DFT results

DFT-PBEsol predicts that a neutral Pd vacancy in PdGa5 (I4/mcm) (24-atom cell) has a mean outward shift of the defect site's first shell of neighbours of -0.105 Å and a largest shift of a host atom of 0.146 Å. DFT-PBEsol gives a neutral Ga vacancy (site 5 of 5) in InGa5PAs5 (P3m1) (36-atom cell) a mean outward shift of the defect site's first shell of neighbours of -0.561 Å and a largest shift of a host atom of 2.060 Å. PBE+D3(BJ) gives a neutral Bi-on-Te antisite (6-fold site) in rhombohedral Bi₂Te₃ (R-3m, no. 166) (35 atoms per supercell) a mean outward shift of the defect site's first shell of neighbours of -0.015 Å and a largest shift of a host atom of 0.052 Å. DFT-PBEsol predicts that a neutral vacancy on the Ge sublattice (site 1 of 2) in orthorhombic PbGe₃O₈ (Immm, no. 71) (24 atoms per supercell) has a mean outward shift of the defect site's first shell of neighbours of 0.128 Å and a largest shift of a host atom of 0.129 Å. DFT-PBEsol predicts that a neutral O vacancy (site 3 of 4) in HfTi3O8 (P-4m2) (48-atom cell) has a mean outward shift of the defect site's first shell of neighbours of 0.053 Å and a largest shift of a host atom of 0.206 Å. DFT-r2SCAN predicts that a neutral vacancy on the Si sublattice in zinc-blende SiGe (54 atoms per supercell) has a mean outward shift of the defect site's first shell of neighbours of -0.124 Å and a largest shift of a host atom of 0.124 Å. DFT-PBEsol predicts that a neutral vacancy on the Cd sublattice in orthorhombic CdMgSSe (Pmm2, no. 25) (32 atoms per supercell) has a mean outward shift of the defect site's first shell of neighbours of -0.382 Å and a largest shift of a host atom of 0.875 Å. DFT-PBEsol predicts that a neutral vacancy on the Al sublattice (site 2 of 6) in orthorhombic Al₆InP₅As₂ (Imm2, no. 44) (28 atoms per supercell) has a mean outward shift of the defect site's first shell of neighbours of -0.122 Å and a largest shift of a host atom of 0.186 Å. DFT-PBEsol predicts that a neutral vacancy on the Rh sublattice in rhombohedral PtRh (R-3m, no. 166) (32 atoms per supercell) has a mean outward shift of the defect site's first shell of neighbours of -0.024 Å and a largest shift of a host atom of 0.061 Å. DFT-PBE gives a neutral vacancy on the In sublattice in monoclinic H₂InCrO₄ (Pm, no. 6) (32 atoms per supercell) a mean outward shift of the defect site's first shell of neighbours of 0.131 Å and a largest shift of a host atom of 0.309 Å. DFT-PBE predicts that a neutral vacancy on the N sublattice (site 3 of 4) in rhombohedral AlIn₃N₄ (R3m, no. 160) (32 atoms per supercell) (remark: doubtful: the result may have an error that comes from the set-up or the analysis) has a mean outward shift of the defect site's first shell of neighbours of 0.153 Å. DFT-PBE gives a neutral Zr vacancy in HfZrO4 (I41/a) (24-atom cell) a mean outward shift of the defect site's first shell of neighbours of 0.130 Å and a largest shift of a host atom of 0.190 Å. rev-vdW-DF2 predicts that a neutral vacancy on the Al sublattice in gamma-HAlO₂ (Cmc2₁, no. 36) (32 atoms per supercell) has a mean outward shift of the defect site's first shell of neighbours of 0.150 Å and a largest shift of a host atom of 0.190 Å. DFT-PBE predicts that a neutral vacancy on the S sublattice (next to 6 Mg) in cubic ZnMg₃S₄ (Pm-3m, no. 221) (32 atoms per supercell) has a mean outward shift of the defect site's first shell of neighbours of 0.020 Å and a largest shift of a host atom of 0.028 Å. DFT-PBEsol gives a neutral vacancy on the Mo sublattice (site 1 of 2) in beta′-MoO₃ (P2₁/c, no. 14) (32 atoms per supercell) a mean outward shift of the defect site's first shell of neighbours of -0.501 Å and a largest shift of a host atom of 1.470 Å. DFT-PBEsol gives a neutral Sb vacancy in AlSb (F-43m) (32-atom cell) a mean outward shift of the defect site's first shell of neighbours of -0.367 Å and a largest shift of a host atom of 0.367 Å. DFT-PBE gives a neutral vacancy on the Ti sublattice (next to 3 C and 3 N) in rhombohedral Ti₄CN₃ (R-3m, no. 166) (32 atoms per supercell) a mean outward shift of the defect site's first shell of neighbours of 0.066 Å and a largest shift of a host atom of 0.091 Å. DFT-PBE gives a neutral Ag vacancy in chalcopyrite AgGaS2 (I-42d) (32-atom cell) a mean outward shift of the defect site's first shell of neighbours of -0.124 Å and a largest shift of a host atom of 0.136 Å. DFT-PBE predicts that a neutral vacancy on the Si sublattice in β-SiC (32 atoms per supercell) has a mean outward shift of the defect site's first shell of neighbours of 0.174 Å and a largest shift of a host atom of 0.174 Å. DFT (LDA) predicts that a neutral vacancy on the Ti sublattice in orthorhombic IrTiO₄ (Cmmm, no. 65) (24 atoms per supercell) has a mean outward shift of the defect site's first shell of neighbours of 0.152 Å and a largest shift of a host atom of 0.194 Å. DFT-r2SCAN gives a neutral vacancy on the Na sublattice in cubic antiperovskite Na₃OCl (35 atoms per supercell) a mean outward shift of the defect site's first shell of neighbours of 0.045 Å and a largest shift of a host atom of 0.456 Å. DFT-r2SCAN gives a neutral vacancy on the Zn sublattice (site 2 of 2) in orthorhombic Zn₃MgO₄ (Pmm2, no. 25) (32 atoms per supercell) a mean outward shift of the defect site's first shell of neighbours of 0.176 Å and a largest shift of a host atom of 0.185 Å. DFT-PBEsol gives a neutral Hf-on-Zr antisite (site 1 of 2) in orthorhombic Zr₃HfO₈ (Pmm2, no. 25) (24 atoms per supercell) a mean outward shift of the defect site's first shell of neighbours of -0.017 Å and a largest shift of a host atom of 0.017 Å. DFT-r2SCAN gives a neutral vacancy on the C sublattice in tetragonal CaC₂ (I4/mmm, no. 139) (48 atoms per supercell) a mean outward shift of the defect site's first shell of neighbours of -0.364 Å and a largest shift of a host atom of 0.364 Å.